Formula; Space group; Case; Method; Result
TaNbN2; Imm2; -; PET-OMat-S (machine-learned potential); lowest optical phonon at the zone centre (negative if imaginary) 220.6 cm⁻¹
VO2; Pnma; (010) surface, 3.8 Å film; DFT (PBEsol); magnetic moment 0.3 μB per atom